DFT results

At the SevenNet-0 (machine-learned potential) level, Al3GaN4 [Pm] (+2.25% equibiaxial strain in (001)) shows an energy difference ΔE with respect to the unstrained lattice of 11.84 meV/atom and an average in-plane stress (tensile positive) of 7.628 GPa.
At the GGA-PBE level, tetragonal AuCsI3 (+1.2% equibiaxial strain in (100)) shows an energy difference ΔE with respect to the unstrained lattice of 0.490 meV/atom and an average in-plane stress (tensile positive) of 0.151 GPa.